Computed values

Calculations on In5Sb3As2 in I-4m2 (-1.5% biaxial strain in the (001) plane) with DFT (PBE) yield an out-of-plane strain normal to (001) of 1.564 %.
Calculations on ScGaP2O8 in P-4 (+1% biaxial strain in the (001) plane) with DFT (PBEsol) yield an out-of-plane strain normal to (001) of -0.611 %.
Calculations on tetragonal CePd2Si2 in I4/mmm (-1.6% isotropic strain within the (001) plane) with DFT (PBEsol) yield an out-of-plane strain normal to (001) of 1.702 %.
With DFT (PBEsol), we obtain for tetragonal LaRu2Cd2B in P4/mmm (+4.5% isotropic strain within the (001) plane) an out-of-plane strain normal to (001) of -3.748 %.
With DFT (PBE), we obtain for tetragonal potassium hexabromostannate (+2.4% isotropic strain within the (001) plane) an out-of-plane strain normal to (001) of -2.289 %.
Calculations on NaPd3 in I4/mmm (+3% biaxial strain in the (001) plane) with DFT (PBEsol) yield an out-of-plane strain normal to (001) of -4.189 %.
With r2SCAN meta-GGA, we obtain for tetragonal Ba2HfRuO6 in P4/mmm (+0.8% isotropic strain within the (001) plane) (remark: not the ground state) an out-of-plane strain normal to (001) of -0.603 %.
With DFT (PBEsol), we obtain for L10 CoPd (+2% isotropic strain within the (001) plane) an out-of-plane strain normal to (001) of -2.253 %.
Calculations on HfTi3N4 in P4/mmm (-0.5% biaxial strain in the (001) plane) with DFT (PBE) yield an out-of-plane strain normal to (001) of 0.218 %.
Calculations on tetragonal NbP (niobium phosphide) in I41md (+0.5% isotropic strain within the (001) plane) with DFT (PBEsol) yield an out-of-plane strain normal to (001) of -0.545 %.
With DFT (PBEsol), we obtain for tetragonal RbMg2AsSe in I-4m2 (-1% isotropic strain within the (001) plane) an out-of-plane strain normal to (001) of 0.485 %.
Calculations on tetragonal TaSbV2O10 in P4 (-1.6% isotropic strain within the (001) plane) with DFT (PBEsol) yield an out-of-plane strain normal to (001) of 0.293 %.
With DFT (PBEsol), we obtain for TiCoCuAl in P4mm (-0.8% biaxial strain in the (001) plane) an out-of-plane strain normal to (001) of 0.937 %.
Calculations on tetragonal MoFe2Al in I4/mmm (+1.5% isotropic strain within the (001) plane) with DFT (PBEsol) yield an out-of-plane strain normal to (001) of -1.088 %.
With r2SCAN meta-GGA, we obtain for tetragonal TiNbCuAl5 in P4/mmm (+2% isotropic strain within the (001) plane) an out-of-plane strain normal to (001) of -1.196 %.
Calculations on tetragonal strontium disilicide (+1.5% isotropic strain within the (001) plane) with DFT (PBEsol) yield an out-of-plane strain normal to (001) of -0.540 %.
With DFT (PBE), we obtain for tetragonal Mn2Sb in P4/nmm (-2.4% biaxial strain in the (001) plane) an out-of-plane strain normal to (001) of 1.459 %.
With DFT (PBEsol), we obtain for tetragonal ordered Hf0.5Zr0.5O2 in P-4m2 (+1% isotropic strain within the (001) plane) an out-of-plane strain normal to (001) of -0.393 %.
With DFT (PBE), we obtain for tetragonal SrCaTiO4 in I4mm (-1% isotropic strain within the (001) plane) an out-of-plane strain normal to (001) of 0.717 %.
With DFT (PBEsol), we obtain for tetragonal BaSrHfTiO6 in P4/nmm (-1.5% isotropic strain within the (001) plane) an out-of-plane strain normal to (001) of 0.830 %.
With DFT (PBE), we obtain for tetragonal Fe3Pt2Co3 in P-4m2 (-0.5% isotropic strain within the (001) plane) an out-of-plane strain normal to (001) of 0.613 %.
Calculations on KLaAu4O8 in I-4 (+1% biaxial strain in the (001) plane) with DFT (PBEsol) yield an out-of-plane strain normal to (001) of -0.702 %.
Calculations on tetragonal Ca2ZnN2 in I4/mmm (+2.4% isotropic strain within the (001) plane) with DFT (PBEsol) yield an out-of-plane strain normal to (001) of -0.809 %.
Calculations on Cu2ZnSnSe4 in I-42m (+4.5% biaxial strain in the (001) plane) with DFT (PBE) (remark: doubtful) yield an out-of-plane strain normal to (001) of -5.740 %.